DFT results

With r2SCAN, we obtain for Pb2CdSnS4 (space group P4mm) (+0.5% isotropic strain within the (001) plane) a total energy per atom referenced to zero strain of 0.425 meV per atom and a mean in-plane stress σ∥ (positive = tensile) of 0.654 GPa.